Calculated properties

compound; space group; case; method; result
orthorhombic KCuZnTiSe3S; Ama2; -; DFT-r2SCAN; "shear elastic modulus 11 GPa; elastic modulus 28 GPa"
orthorhombic InAsSe3; Cmc21; -; DFT-HSE06; theoretical band gap Eg 1.16 eV
rhombohedral InGaTe2; R3m; (0001) slab; r2SCAN+rVV10; specific surface energy 0.24 J m-2
Sr3Te2Br2; R-3m; Rb on Sr's site; the study of a defect (r2SCAN+rVV10, along one configuration coordinate); "RT width of the acceptor PL band 0.38 eV; Huang–Rhys parameter S of the defect center 27.2"
Ba24HgHf5O36; P-1; (1-20) surface; DFT-r2SCAN; specific surface energy 0.66 J m-2
Mg2TiGeO6; R3; -; DFT-r2SCAN; magnetic moment per atom 0.00 μ_B/atom
tetragonal Ba5Sc2NbO9Br2; P4mm; -; r2SCAN+rVV10; ΔEf -3.23 eV per atom
orthorhombic magnesium tin nitride; Pna21; -; r2SCAN+rVV10; magnetic moment per atom 0.00 μ_B/atom
InAl2As3; Cc; -; DFT-HSE06; theoretical band gap Eg 2.05 eV
monoclinic Ga15PbSnSb15; Cm; -; HSEsol; V/N 28.6 Å³ per atom
rhombohedral LuPaO4; R-3m; -; DFT-r2SCAN; magnetic moment per atom 0.00 μ_B/atom
CaNiGa; P4/nmm; -; DFT-r2SCAN; V/N 19.8 Å³ per atom